Crystal	Space group	Functional	Atomic volume [Å³/atom]
YNiSi2	Amm2	GGA-PBEsol	18.6
Ca3LaY3O9	R3	MACE-MPA-0+D3(BJ) (machine-learned potential)	15.6
Cu4Ni	I4/m, no. 87	r²SCAN+rVV10	11.0
CdO2Sr	P3121, no. 152	HSE06	17.9